DFT results

| formula | symmetry | theory | result |
|---|---|---|---|
| intermetallic YAuZn | Pnma, orthorhombic | r²SCAN | interband part of Im ε(ω) at a photon energy of 3 eV 7.6; interband part of Im ε(ω) at a photon energy of 5 eV 7.5 |
| C14H10N4 | P-1 | r2SCAN+rVV10 | splitting of the top two valence bands 0.03 eV |